r²SCAN gives Zr6Fe14Co8Zn (F-43m) a ρ<sub>calc</sub> of 7.75 g/cm3, an energy relative to competing phases of 81 meV per atom, a cohesive energy (E<sub>coh</sub>) of 4.93 eV/atom and a DOS at the Fermi level of 0.93 per eV per atom.

r²SCAN+rVV10 predicts that Br<sub>4</sub>RbTl (I4<sub>1</sub>/a) has a ρ<sub>calc</sub> of 4.54 g/cm3, an energy relative to competing phases of 6 meV per atom and a cohesive energy (E<sub>coh</sub>) of 2.60 eV/atom.

HSE gives V2MoO8 (P-3m1) a computed E<sub>gap</sub> of 2.5 eV.

r²SCAN+D4 predicts that Ag<sub>5</sub>BiSe<sub>4</sub> (Cmc2<sub>1</sub>) has a net magnetic moment μ of 0.0 μ_B/atom.

r²SCAN gives SrCuSeF (P4/nmm) a ρ<sub>calc</sub> of 5.70 g/cm3, an energy relative to competing phases of -14 meV per atom and a cohesive energy (E<sub>coh</sub>) of 4.53 eV/atom.

r²SCAN predicts that NaVO2 (P63/mmc) has a net magnetic moment μ of 0.0 μ_B/atom.

r²SCAN+rVV10 gives CoMnTe2 (Pccm) a ρ<sub>calc</sub> of 5.77 g/cm3, an energy relative to competing phases of 113 meV per atom and a cohesive energy (E<sub>coh</sub>) of 3.60 eV/atom.

GGA-PBE predicts that Au<sub>2</sub>Ho<sub>3</sub>Mg<sub>3</sub>Rh (P-62m) has a cell volume per atom of 22 Å³ per atom.

r²SCAN gives Cu4PtO5 (P2/m) a largest atomic magnetic moment of 0.65 μB, a spontaneous magnetization of 0.00 T and a min(E<sub>non</sub>-FM) − E<sub>FM</sub> of -31 meV per magnetic atom.

r²SCAN gives Lu<sub>3</sub>Zn<sub>4</sub> (I4/mmm) a net magnetic moment μ of 0.0 μ_B/atom.

GGA-PBE predicts that MnNaSb (P4/nmm) has a computed E<sub>gap</sub> of 0.4 eV.

GGA-PBEsol gives Ag<sub>3</sub>InTe<sub>4</sub>Tl<sub>2</sub> (Pmn2<sub>1</sub>) a formation energy of -0.1 eV/atom.